With PBEsol, we obtain for FeVAs2 (Pmc2_1) a DOS within ~0.2 eV of E_F of 0.724 states/eV per atom, a spin polarization near the Fermi level of -12.58 %, a Hill-averaged shear modulus G_H of 90.91 GPa, a VRH Young's modulus of 229.8 GPa, a max. atomic spin moment m_s of 1.157 Bohr magnetons and a Poisson's ratio (Voigt–Reuss–Hill average) of 0.264.
Calculations on SrMgZn2Ga2 (P-3m1) (on the lattice of SrMgAg2Ga2) with OFR2 yield a DOS within ~0.2 eV of E_F of 0.424 states/eV per atom.
With rev-vdW-DF2, we obtain for ZrNb2SeTe5 (P3m1) a DOS within ~0.2 eV of E_F of 0.672 states/eV per atom.
Calculations on RhCo6 (C2/m) with PBEsol yield a DOS within ~0.2 eV of E_F of 1.251 states/eV per atom, a spin polarization near the Fermi level of -50.01 % and a max. atomic spin moment m_s of 1.682 Bohr magnetons.
With LDA, we obtain for Ga2La (P6/mmm) ([1-100] axis strained uniaxially by -1%) a DOS within ~0.2 eV of E_F of 0.612 states/eV per atom, an average electron speed at the Fermi level of 4.239 10⁵ m/s, an E_strained − E_unstrained of 1.125 meV atom⁻¹ and a uniaxial tensile stress (negative in compression) of -1.531 GPa.
Calculations on Sn2Ir (Fm-3m) ((001) plane strained biaxially by +1.6%) with LAK yield a DOS within ~0.2 eV of E_F of 0.389 states/eV per atom and an average electron speed at the Fermi level of 8.102 10⁵ m/s.
With LDA, we obtain for V (Im-3m) ((111) plane strained biaxially by -1%) a DOS within ~0.2 eV of E_F of 1.804 states/eV per atom, an average electron speed at the Fermi level of 3.935 10⁵ m/s, an E_strained − E_unstrained of 0.377 meV atom⁻¹ and a mean biaxial stress (tension positive) of -0.739 GPa.
Calculations on Ba3Ag3AuIn2 (Cm) (-1% biaxial strain in the (100) plane) with LDA yield a DOS within ~0.2 eV of E_F of 0.665 states/eV per atom.
With rVV10, we obtain for GaFe4V3 (Pmmm) a DOS within ~0.2 eV of E_F of 0.935 states/eV per atom, a spin polarization near the Fermi level of 55.77 %, a Hill-averaged shear modulus G_H of 86.49 GPa, a VRH Young's modulus of 228.7 GPa, a max. atomic spin moment m_s of 1.225 Bohr magnetons and a spin-orbit-induced magnetic anisotropy energy (positive for an easy axis) of -0.005 meV atom⁻¹.
With r2SCAN, we obtain for CSi4 (Imm2) ((001) plane strained biaxially by +1.5%) (remark: doubtful: the k-mesh, or the interpolation on it, may be too coarse) a DOS within ~0.2 eV of E_F of 0.037 states/eV per atom.
Calculations on Ge2Ga2Te5 (P-3m1) (-1% biaxial strain in the (0001) plane) with rev-vdW-DF2 yield a DOS within ~0.2 eV of E_F of 0.387 states/eV per atom and a mean biaxial stress (tension positive) of -0.732 GPa.
With r2SCAN+rVV10, we obtain for ReSTe (P6_3mc) a DOS within ~0.2 eV of E_F of 0.773 states/eV per atom.
Calculations on 1T-TaSe2 with HSE03 yield a DOS within ~0.2 eV of E_F of 0.454 states/eV per atom and an average electron speed at the Fermi level of 5.969 10⁵ m/s.
Calculations on W3CrC2N2 (P-6m2) with vdW-DF3-opt2 yield a DOS within ~0.2 eV of E_F of 0.364 states/eV per atom.
With PBEsol, we obtain for ordered AlTe0.5S0.5 (P4/mmm) a DOS within ~0.2 eV of E_F of 0.347 states/eV per atom and an average electron speed at the Fermi level of 8.273 10⁵ m/s.
Calculations on AgCo4WNb2 (Pmmm) with OFR2 yield a DOS within ~0.2 eV of E_F of 0.901 states/eV per atom.
Calculations on Si3Se4 (C2/m) (in the unit cell of Ge3Se4) with HSE06 yield a DOS within ~0.2 eV of E_F of 0.244 states/eV per atom.
With r2SCAN+rVV10, we obtain for TaWSiGe3 (C2) a DOS within ~0.2 eV of E_F of 0.395 states/eV per atom.
With r2SCAN, we obtain for Pt3V (Pm-3m) a DOS within ~0.2 eV of E_F of 0.934 states/eV per atom, an average electron speed at the Fermi level of 2.953 10⁵ m/s, a spin polarization near the Fermi level of 61.44 %, a Hill-averaged shear modulus G_H of 117.0 GPa, a VRH Young's modulus of 303.7 GPa and an elastic stiffness constant C11 of 367.4 GPa.
Calculations on CoFeCrYC (Pmmm) ((001) plane strained biaxially by -3%) with HISS yield a DOS within ~0.2 eV of E_F of 0.278 states/eV per atom, a spin polarization near the Fermi level of -40.13 % and a max. atomic spin moment m_s of 2.747 Bohr magnetons.
With PBEsol, we obtain for Cr3Ge (Fm-3m) (+1% biaxial strain in the (111) plane, other dimensions held) a DOS within ~0.2 eV of E_F of 0.880 states/eV per atom, an average electron speed at the Fermi level of 2.159 10⁵ m/s, a spin polarization near the Fermi level of -54.71 %, a max. atomic spin moment m_s of 1.475 Bohr magnetons, a spin-orbit-induced magnetic anisotropy energy (positive for an easy axis) of 0.001 meV atom⁻¹ and a MAE per unit volume (positive for easy-axis anisotropy) of 0.013 MJ/m³.
With HSE06, we obtain for AlRh2W (P4/mmm) a DOS within ~0.2 eV of E_F of 0.202 states/eV per atom, an average electron speed at the Fermi level of 8.790 10⁵ m/s, a Hill-averaged shear modulus G_H of 162.0 GPa, a VRH Young's modulus of 405.9 GPa, an elastic stiffness constant C11 of 549.2 GPa and an elastic stiffness constant C12 of 110.5 GPa.
With MGGAC, we obtain for Ba2ScBiN6 (P4/mmm) a DOS within ~0.2 eV of E_F of 1.042 states/eV per atom.
With LDA, we obtain for ScPt5P (P4/mmm) a DOS within ~0.2 eV of E_F of 0.218 states/eV per atom.
With LDA, we obtain for Al5N2P2As (I-4m2) a DOS within ~0.2 eV of E_F of 0.067 states/eV per atom.
Calculations on cubic Laves phase Ni2La with AM05 yield a DOS within ~0.2 eV of E_F of 0.595 states/eV per atom.
With LAK, we obtain for CaSc2CSn (P4/mmm) a DOS within ~0.2 eV of E_F of 0.114 states/eV per atom.
With PBEsol+SOC, we obtain for Al3Fe2Mn (Cmmm) (pressure: 8 GPa) a DOS within ~0.2 eV of E_F of 0.915 states/eV per atom, a max. atomic spin moment m_s of 2.141 Bohr magnetons and a maximum absolute local orbital moment of 0.033 Bohr magnetons.
With r2SCAN+rVV10, we obtain for Ga5MgPt4 (Cm) a DOS within ~0.2 eV of E_F of 0.242 states/eV per atom.
Calculations on SrAuAs (P-6m2) (-1.2% biaxial strain in the (0001) plane) with LDA yield a DOS within ~0.2 eV of E_F of 0.277 states/eV per atom, an average electron speed at the Fermi level of 4.068 10⁵ m/s, an E_strained − E_unstrained of 4.866 meV atom⁻¹ and a mean biaxial stress (tension positive) of -2.717 GPa.
Calculations on TaTi5 (P-62m) ([0001] axis strained uniaxially by +1.2%) with mTASK yield a DOS within ~0.2 eV of E_F of 1.191 states/eV per atom.
With LDA, we obtain for PtRuCaSi2 (I-4m2) a DOS within ~0.2 eV of E_F of 0.315 states/eV per atom.